{"formula": "BaSr3Zr2S4Te4", "sg": "Amm2", "xc": "PBEsol", "remark": "doubtful: the cell and its end members may not have kept one structure", "energy of mixing ΔE_mix (reference states: Ba₂ZrS₂Te₂ and Sr₂ZrS₂Te₂, both in space group I4/mmm) [meV per atom]": 2.214}
{"formula": "BaS₂SrTe₂Zr", "sg": "Cmcm", "xc": "N12", "remark": "doubtful: the cell and its end members may not have kept one structure", "energy of mixing ΔE_mix (reference states: Ba₂ZrS₂Te₂ and Sr₂ZrS₂Te₂, both in space group I4/mmm) [meV per atom]": 3.748}